| Compound | Theory | Result |
|---|---|---|
| 4H-SiC grown at T = 2100 °C with anion share 1 and doped with Al to 10^18 cm^-3 | VASP (PBEsol with hybrid band edges) | log10 of the holes per cm³ 15.87; log10 of the compensating charge per cm³ 14.73; supersaturation -1.64 eV |
| WS2, doped with 10^20.6 cm⁻³ Nb, grown at 1100 °C with anion share 0.7 | VASP (PBEsol with hybrid band edges) | log10 of the holes per cm³ 20.60; supersaturation 0.112 eV |
| GaAs doped to 10^20.65 cm⁻³ with beryllium and grown at 900 °C with the anion chemical potential a fraction 0.7 of the way from the anion-poor to the anion-rich limit | HSE (33% exact exchange) defect energies in mass action | log10 of the holes per cm³ 20.42; supersaturation 0.308 eV |
| GaAs doped to 10^17.4 cm⁻³ with zinc and grown at 520 °C with the anion chemical potential a fraction 0.5 of the way from the anion-poor to the anion-rich limit | VASP (PBEsol) | log10 of the holes per cm³ 17.37; log10 of the solubility per cm³ 20.31; supersaturation -0.828 eV |